HSE06 on r2SCAN geometries predicts that a Zn atom (bonded to 4 O; 2.50 Å from the defect) at interstitial H (charge -1; as a hydroxyl; nearest metals Zn at 2.5 Å, Ga at 2.7 Å, Ga at 2.8 Å, Zn at 2.8 Å and In at 2.9 Å) in a-InGaZnO4 obtained at a quenching rate of 3 K ps⁻¹ (remark: such values missed their lab check; a learned potential made the glass; metals trap two of the electrons, and in HSE06 such forms are almost never as stable as charge +1) has a C_Q(⁶⁷Zn) of 28.2 MHz.